First-principles data

beta-silicon nitride (No. 176), substitutional Cd impurity at the Si site (CdSi), net spin 2 μB at charge 0 and 1 μB at charge -1; r2SCAN meta-GGA (remark: the spin is unsure); mass-weighted displacement ΔQ between the charge states (0/-1): 0.63 amu^½ Å; largest displacement of an atom between the charge states (0/-1): 0.06 Å
baddeleyite-type hafnia, substitutional Sc impurity at the Hf site (ScHf), net spin 2 μB at charge +1 and 1 μB at charge 0; DD-r2SCAN (remark: the same atoms are lower as another defect); mass-weighted displacement ΔQ between the charge states (+1/0): 3.12 amu^½ Å; largest displacement of an atom between the charge states (+1/0): 0.19 Å
silicon, Al-vacancy complex (AlSi–VSi), net spin 2 μB at charge -1 and 1 μB at charge -2; DD-r2SCAN (remark: the spin is unsure; it has rearranged away from the named sites); mass-weighted displacement ΔQ between the charge states (-1/-2): 1.93 amu^½ Å; largest displacement of an atom between the charge states (-1/-2): 0.29 Å
gallium(III) nitride, substitutional Cr impurity at the Ga site (CrGa), net spin 3 μB at charge 0 and 4 μB at charge -1; HSE06 hybrid DFT; mass-weighted displacement ΔQ between the charge states (0/-1): 1.27 amu^½ Å; largest displacement of an atom between the charge states (0/-1): 0.15 Å
4H-silicon carbide, substitutional Hg impurity at the Si site (HgSi), on the hexagonal site of Si, net spin 3 μB at charge +1 and 2 μB at charge 0; HISS; mass-weighted displacement ΔQ between the charge states (+1/0): 1.21 amu^½ Å; largest displacement of an atom between the charge states (+1/0): 0.07 Å
quartz (silicon dioxide) (No. 154), Mg–Sn complex (MgSi–SnSi), net spin 2 μB at charge +2 and 1 μB at charge +1, in a metastable form at charge +1; DD-r2SCAN (remark: it has rearranged away from the named sites; the same atoms are lower as another defect); mass-weighted displacement ΔQ between the charge states (+2/+1): 2.85 amu^½ Å; largest displacement of an atom between the charge states (+2/+1): 0.29 Å